| Formula | Symmetry | Theory | Fröhlich scattering fraction for holes in the impurity-free crystal at 600 K [%] | Thermoelectric power factor (PF) anisotropy ratio, best/worst axis, with hole doping optimized for the best axis (AMSET, T = 600 K) | AMSET best-axis power factor S²σ at optimal hole doping at 600 K [μW/(cm K²)] | Electrical conductivity σ computed with AMSET for 10¹⁹ cm⁻³ hole doping at 600 K [S/cm] | Hole mobility at p = 10¹⁹ cm⁻³ and 600 K (AMSET) [cm²/(V s)] |
|---|---|---|---|---|---|---|---|
| Ga₄Sb₂SiTe | I4̄2m | AMSET without the carriers' screening of phonons (r2SCAN's bands fitted to HSE06's, with spin-orbit coupling) | 83 | 1.1 | 37.2 | 205 | 128 |
| Ge2SeS | Pmc21 | AMSET without the carriers' screening of phonons (r2SCAN's bands fitted to HSE06's, with spin-orbit coupling) | 86 | 3.0 | 21.5 | 19 | 12 |